Computed values

## GaFe₃O₆ in R3, rhombohedral
DFT (PBE) results
density of states within about 0.4 eV of the Fermi level: 0.600 states/eV per atom
spin polarisation near the Fermi level: -68.35 %
largest spin moment on one atom: 3.750 μB

## La₂NiZnO₆ in R-3, rhombohedral, neutral Zn vacancy defect (Vac(Zn)), 40-atom cell
DFT (PBEsol) results
mean outward shift of the defect site's first shell of neighbours: -0.001 Å
largest shift of a host atom: 0.153 Å